Task: estimate the a constant relaxation time in r2SCAN with spin-orbit coupling result for ClSb2Se (R-3m) (temperature: 900).
Answer: Seebeck coefficient without doping at 900 K -57 μV/K